DFT results

alpha-cristobalite SiO2 (101) surface carrying 4.9 × 10¹⁴ single silanols/cm², band of the Si-O stretch of OH bonded to Si (the lower in wavenumber of 2 such; one mode per cell) at the reacting site after the step O-Ru(EtCp)* + N2H4 → O-Ru(NHNH2)* + EtCpH (earlier: Ru(EtCp)(dmpd) binds at O-H and loses dmpd as Hdmpd; dmpd = 2,4-dimethylpentadienyl), A_cell = 1.6 nm²
functional: r²SCAN+rVV10
remark: the product may have lower forms
mean bond length ⟨r⟩ of the stretching bonds: 1.629 Å
Cartesian interatomic force constant along the bond: 26.0 eV/Å²

β-Si3N4(0001) covered with NH2 (6.0 nm⁻²) and NH (6.0 nm⁻²), band of the N-H stretch of weakly hydrogen-bonded NH bonded to two Si (2 modes per cell) at the reacting site before the step N-H* + SiHCl3 → N-SiHCl2* + HCl, A_cell = 1.5 nm²
functional: rev-vdW-DF2
mean bond length ⟨r⟩ of the stretching bonds: 1.032 Å

clean silicon (100) surface with p(2×2) dimer buckling, band of the N-C stretch of CH2 bonded to C and N (mixed with the C-C stretch of CH3 bonded to C; the lower in wavenumber of 2 such; 2 modes per cell) at the reacting site after the step Hf(NEtMe)4 → Hf(NEtMe)3* + NEtMe*, A_cell = 1.2 nm²
functional: r²SCAN+rVV10
remark: the product may have lower forms
mean bond length ⟨r⟩ of the stretching bonds: 1.480 Å
Cartesian interatomic force constant along the bond: 15.4 eV/Å²
weight of the assigned motion in the band: 44 %

clean Ru(0001) surface, band of the Si-H stretch of SiH bonded to three Ru (one mode per cell) at the reacting site before the step SiH2* → SiH* + H* (earlier: SiH4 dissociates at its bond to H, then the fragment gives H to the face), A_cell = 1.0 nm²
functional: r²SCAN+rVV10
remark: one H had left the Si atom beforehand, which the equation doesn't show
mean bond length ⟨r⟩ of the stretching bonds: 1.491 Å
Cartesian interatomic force constant along the bond: 16.4 eV/Å²

amorphous InGaZnO4 with 6.9 OH per nm², band of the Al-O stretch of OH bonded to Al, Ga and In (mixed with the Ga-O stretch of O bonded to Al, Ga and In; 2 modes per cell) at the reacting site after the step O-H* + O-AlMe2* → (O)2AlMe* + CH4 (earlier: AlMe3 monomer binds at O-H and loses Me as CH4), 1.2 nm² cell
functional: PBEsol
remark: one small patch, and a learned potential made the glass; another conformer than in r2SCAN+rVV10; the product may have lower forms
mean bond length ⟨r⟩ of the stretching bonds: 1.830 Å